Simulation summary

r2SCAN predicts that Mg₉LaY₂ (#12) has an average DOS within approximately ±0.4 eV of the Fermi level of 0.808 states/eV per atom.